First-principles data

amorphous In-Zn oxide (In:Zn = 1:5), In atom (bonded to 6 O at 2.13 to 2.23 Å), defect-free, quenched sample 3 by r²SCAN with semicore states (remark: such values missed their lab check, which had only other elements; a learned potential made the glass) => ¹¹⁵In quadrupolar coupling constant C_Q 105 MHz
Ru(chd) adsorbed on Ru(10-15) precovered with 11.8 O per nm², 1.35 nm² cell, chd: 1,3-cyclohexadiene by rev-vdW-DF2 (remark: the layer rearranges into a higher form than its reference, and a lower one may exist; the search may have missed a lower arrangement of the layer) => net QTAIM charge on the adsorbate 0.67 e, adsorbate-induced work function change -1.14 eV, highest harmonic vibrational frequency of the adsorbate 3103 1/cm
GaN, calcium–manganese complex (Ca_Ga–Mn_Ga), charge -1, spin 2, about Cs symmetry, nucleus: Ca with 4 N at 2.22 to 2.26 Å, part of the defect, 3.15 Å from the atom with the most spin by HSE (remark: the isotropic part lacks core polarization) => a_iso for calcium-43 -0.01 MHz, anisotropic ⁴³Ca hyperfine constant b (A∥ = a + 2b) -0.17 MHz
Si, gold–manganese complex (Au_Si–Mn_i), charge +1, spin 3/2, about C3v symmetry, nucleus: Si with 4 Si at 2.34 to 2.42 Å and 1 Mn at 2.51 Å, 2.51 Å from the atom with the most spin, mean of 3 alike by PBEsol on HSE06 geometries (remark: may be spin-contaminated; sensitive to the k-mesh) => net spin within the atom's Voronoi cell 0.084 electrons
Ti(0001) with 0.8 Br per nm² on its terrace, etch step *TiBr + *Br → TiBr2(g) (the Ti is an adatom, and takes Br from the terrace), 1.19 nm² cell by r²SCAN+rVV10 (remark: not checked against measurements; other bonds change too; r2SCAN+rVV10's magnetism here may be an artefact) => ΔE_rxn (to adsorbed products) 0.00 eV
TiN (No. 225), close-packed A-type step (square microfacet) on the N-terminated (111) surface, unreconstructed, one layer high by RPBE on rescaled PBEsol geometries (remark: the same calculation in r2SCAN+rVV10 missed its lab check; a single point with large forces left, so relaxing it would change the energy; the unreconstructed terrace may be unstable against steps) => E_step per unit length (extrapolated to L → ∞ from terrace widths L = 4.3–12.0 Å) -282.2 meV/Å
amorphous Ga-Zn-O with Ga:Zn = 2:1, Ga atom (bonded to 4 O; 3.17 Å from the defect) at interstitial H (charge -1; as a hydroxyl; nearest metals Ga at 2.4 Å, Zn at 2.7 Å, Ga at 2.7 Å, Ga at 3.0 Å and Zn at 3.1 Å) by LAK on r²SCAN geometries (remark: such values missed their lab check; a learned potential made the glass; metals trap two of the electrons) => ⁷¹Ga quadrupole coupling constant (C_Q) -22.2 MHz
a-InGaZnO (In:Ga:Zn = 10:1:1), O atom (neighbours In at 2.07 Å (which has 5 O), In at 2.07 Å (5 O), In at 2.15 Å (6 O)), defect-free, quenched sample 6, rearranged to a lower form, 1 eV broadening, energy scale calibrated to ZnO's measured peak by r²SCAN with half a core hole (remark: such values missed their lab check; a learned potential made the glass) => rising-edge energy at 0.25 Mb in the O K-edge absorption spectrum 531.07 eV, O K-edge XAS centroid (528–548 eV) 538.35 eV, O K-edge XAS peak position (1st of 3 peaks) 533.1 eV, energy position of oxygen K-edge XANES peak 2 of 3 535.8 eV, O K-edge photoabsorption peak location (no. 3 of 3) 539.7 eV
Ge(100)-p(2×2) (clean, buckled dimers), C atom (in C6H18N3Sn; bonded to 3 H and N; one of 6 alike) of the adsorbed product of the step Sn(NMe2)4 → Sn(NMe2)3* + NMe2*, coverage 0.78 per nm² by PBEsol ΔSCF on r²SCAN+rVV10 geometries (remark: not checked against measurements; the product may have lower forms) => C 1s core-level shift relative to C bonded to 3 H and N in gas-phase Sn(NMe2)4 -0.26 eV
rutile TiO2 with 2 In for Ti and 1 O vacancy in 24 formula units, lowest arrangement found, stress-free, space group P1, the ideal rutile cell's axes a ≤ b by PBEsol on r²SCAN+rVV10 geometries (remark: not checked against measurements; the rutile cell can't hold a distortion that may lower it) => mean O Born charge Z* parallel to a -2.89 e, average Born effective charge of O along the b axis -2.87 e, mean oxygen Born dynamical charge along c -3.49 e
Si–Si bond scission by HF2⁻ in water for the silicon model cluster Si(OH)3–SiH2SiH3, 3 further explicit waters, etchant at 1 mol/L, associative path by ωB97M-V/SMD//B3LYP-D4 (remark: this method missed its lab check; the change with temperature is unreliable) => free energy of activation ΔG_act (80 °C, max. rise from reactants or any prior minimum) 61.8 kJ mol⁻¹, log10 k (Eyring, per bond, k in s⁻¹, 80 °C, 1 M etchant) 3.7
ferroelectric orthorhombic HfO2, yttrium–zirconium complex (Y_Hf–Zr_Hf), charge 0, spin 1/2, about C1 symmetry, nucleus: O with 2 Hf at 2.02 to 2.13 Å and 1 Y at 2.43 Å, 2.35 Å from the atom with the most spin by DD-PBE0 on HSE06 geometries (remark: the electron may be partly the host's own) => isotropic part of the ¹⁷O hyperfine tensor -38.1 MHz, ¹⁷O anisotropic hfi parameter (A∥ − a)/2 -58.2 MHz, eQV_zz/h at the ¹⁷O nucleus -5.97 MHz, net spin within the atom's Voronoi cell 0.362 electrons
amorphous In-Ga-O with In:Ga = 3:1, O atom (bonded to 3 In; 2.91 Å from the defect) at interstitial H (charge +1; as a hydroxyl; nearest metals In at 2.5 Å, In at 2.7 Å, In at 2.9 Å, In at 3.2 Å and In at 3.3 Å) by r²SCAN (remark: such values missed their lab check; a learned potential made the glass) => ¹⁷O QCC (C_Q) 4.62 MHz, asymmetry η_Q of the quadrupole coupling tensor 0.45
amorphous Y2O3, one H2 molecule, at one cell's lowest site, centred 1.55 Å from the nearest atom of the undisturbed glass, closest contact H to O 2.40 Å, at rest by r²SCAN+rVV10 (remark: a learned potential made the glass; bonds of the glass change; for the intact gas, which may also react with the glass) => harmonic vibrational frequency of the guest's highest mode with the glass atoms frozen 4060 1/cm, guest harm. vib. freq. (2nd highest, glass fixed) 890 1/cm, 3rd highest harmonic eigenfrequency of the guest with the glass immobilised 630 1/cm, 4th highest harmonic vibrational wavenumber of the guest in the rigid glass 550 1/cm, 5th highest harmonic vibrational wavenumber of the guest in the rigid glass 480 1/cm, 6th highest harmonic vibrational wavenumber of the guest in the rigid glass 360 1/cm
RhSi (No. 62), unsupported (001) film with a thickness of 1.28 nm, made, 16 atomic layers, both faces Si-terminated and cut 0.93 Å above the next Rh layer by PBEsol on rescaled r²SCAN geometries (remark: not checked against measurements) => excess energy with respect to bulk at 0 K 0.316 eV per atom, excess energy per unit nominal surface area at 0 K 2.38 J/m^2
reaction TiCpCl2* → TiCl2* + (Cp)* on Si/Ti-terminated C54-TiSi2(131) (axes a < b < c) by rev-vdW-DF2 (remark: the barrier may be too low, as DFT didn't follow the whole path; a much lower path may exist; DFT didn't follow the whole path) => breaking Ti-C bond distance at the TS 3.28 angstrom, ν_imag of the transition state (magnitude, slab frozen) 26 1/cm, net Bader charge of the adsorbate at the transition state -0.45 e, ZPVE correction to the forward barrier height -0.05 eV
alpha-Al2O3, substitutional phosphorus on the oxygen site, charge 0, C2 symmetry, atom: the defect's P, with 4 Al as neighbours by HSE06 at r²SCAN's lattice => largest wavenumber from the one-atom partial Hessian (rest of the lattice frozen) 589 1/cm
CH3CHCH2NCH3 adsorbate on Al/Cu-terminated θ-phase CuAl2(101) by r²SCAN+rVV10//rev-vdW-DF2 (remark: the same calculation in rev-vdW-DF2 missed its lab check; the surface itself rearranges) => E_form (ref. CH4(g), NH3(g), H2(g)) 3.00 eV
ordered Mg0.25Zn0.75Se (No. 215), substitutional niobium on the zinc site, an ordered alloy by DD-RSH-CAM (remark: less sure for a partly filled d or f shell; a charge may not be stable) => triple donor level (3+/2+) above E_v 0.24 eV, triple donor level (3+/2+) below E_c 3.13 eV
gaseous ZnMe(iPr), name: isopropyl(methyl)zinc by G0W0@ωB97X-D3(BJ)//ωB97X-D3(BJ) (remark: not checked against measurements) => negative of the energy of occupied level 14 relative to vacuum, counted from the highest, degenerate levels grouped 24.3 eV
interstitial H in amorphous In-Si-Zn oxide (In:Si:Zn = 3:1:2), 145-atom sample no. 6, Fermi level at the conduction band minimum, against ½H2 by HSE06 (relaxed in HSE06) (remark: a learned potential made the glass; the activation energy is too high, to judge by measurements on In-Ga-Zn oxides) => sum of the lowest formation energy and the long-range migration barrier, charge +1 0.34 eV
an interstitial O2 molecule in amorphous In-Zn oxide (In:Zn = 1:1), at a site beside a void where it rests at charge 0 as a triplet O2 molecule, with O bonded to Zn at 2.30 Å, In at 2.46 Å, and O bonded to Zn at 2.47 Å, Fermi level at the conduction band minimum, against O2 gas by HSE (remark: a learned potential made the glass; not checked against measurements, and a related check on crystals missed; without dispersion; one site in one model; includes a lasting rearrangement of the glass) => charged-state formation energy (q = -2) 0.53 eV
clean InAs(110) slab, band of the symmetric Si-C stretch of CH3 bonded to Si (one mode per cell) at the reacting site after the step SiMe3(NMe2) → SiMe3* + NMe2*, 1.6 nm² cell by r²SCAN+rVV10 (remark: the product may have lower forms) => mean bond length ⟨r⟩ of the stretching bonds 1.868 angstrom, Cartesian spring constant between the bonded atoms along the internuclear axis 14.4 eV/Å²
antiferrodistortive SrTiO3, aluminum–vacancy complex (Al_Ti–V_O), charge +2, spin 1/2, on the O site with 4 Sr and 2 Ti at a mean 2.49 Å, about C1 symmetry by PBEsol on HSE06 geometries (remark: some of the distortion may be the host's own) => integrated spin density summed over all Al sites -0.01 electrons, integrated spin density summed over all O sites 1.04 electrons, integrated spin density summed over all Sr sites -0.01 electrons, integrated spin density summed over all Ti sites -0.03 electrons
initially bare Ir(100), after adsorbing 6.8 N per nm², 1.18 nm² cell by r²SCAN+rVV10 => mean net atomic charge (Bader) of added N with 3 Ir neighbours -0.81 e, average N–Ir bond length of added N bonded to 3 Ir 1.955 angstrom
α-cristobalite SiO2(101) with 4.9 single silanols per nm², band of the O-H stretch of hydrogen-bonded OH bonded to Si (the higher in wavenumber of 2 such; one mode per cell) at the reacting site after the step O-SiMe3* + SiH2(NEt2)2 → O-SiH2(NEt2)* + SiMe3(NEt2) (earlier: SiMe3(NMe2) binds at O-H and loses NMe2 as HNMe2), 1.6 nm² cell by GGA-PBEsol (remark: not checked against measurements; the product may have lower forms) => per-cell infrared absorption intensity for light polarized normal to the surface 21 km/mol
HfZrO4 (Pc), W on Hf's site, polar orthorhombic phase, Hf and Zr in alternate (001) planes, charge +1, spin 1/2, about C1 symmetry, nucleus: Hf with 7 O at 2.02 to 2.26 Å, 3.79 Å from the atom with the most spin by PBEsol on HSE06 geometries (remark: hardly checked against measurements for such a metal; the isotropic part lacks core polarization) => A_iso(¹⁷⁷Hf) 2.34 MHz, ¹⁷⁷Hf anisotropic hyperfine parameter b (A∥ = a + 2b) 0.29 MHz
amorphous Ga-Zn-O with Ga:Zn = 1:2, Zn atom (bonded to 4 O at 1.91 to 2.16 Å), defect-free, quenched sample 4 by LAK on r²SCAN geometries (remark: such values missed their lab check; a learned potential made the glass) => ⁶⁷Zn NMR quadrupolar coupling parameter C_Q -25.2 MHz
the reaction Al(C2H5)F2* → AlF2* + C2H5* on Al-terminated NiAl(100) by harmonic transition-state theory on r²SCAN+rVV10//rev-vdW-DF2 (remark: the same calculation in rev-vdW-DF2 missed its lab check on barriers) => log₁₀ of the forward rate constant k_f (s⁻¹) at 200 °C 6.5, log₁₀ of the forward rate constant k_f (s⁻¹) at 300 °C 7.5, log₁₀ of the forward rate constant k_f (s⁻¹) at 400 °C 8.2, log10 of the reverse rate constant in s⁻¹ at 300 °C, per site at unit coverages 8.4, reactive sticking coefficient at 300 °C (log10) 0.0
zinc blende BP, substitutional arsenic on the boron site, neutral by PBEsol (partly with r²SCAN force constants) + T-matrix (remark: not checked against measurements; rough, as its electronic state depends on the k-points) => first (lowest) phonon-scattering resonance frequency, from phase shifts, whether sharp or broad 3.3 THz
hexagonal La2O3, fluorine–strontium complex (F_O–Sr_La), charge +1, spin 1/2, on the O site with 6 La at a mean 2.73 Å, about C1 symmetry, nucleus: Sr with 6 O at 2.38 to 2.83 Å and 1 F at 2.82 Å, part of the defect, 2.83 Å from the atom with the most spin by HSE (remark: a lower, rearranged state exists) => f component of the site's PAW-sphere spin magnetisation 0.001 electrons
the aqueous oxidation of the Si-H bond of Si(SiH3)(SnH3)(OH)-H (a cluster model of SiGeSn) by H2O2, 3 further explicit waters, etchant at 1 mol/L, one-step oxidation by B3LYP-D4/C-PCM (remark: this method missed its lab check; a lower path may exist) => Gibbs energy change at 25 °C on going from the structure at the foot of the ωB97M-V barrier to the one at its top 131.9 kJ mol⁻¹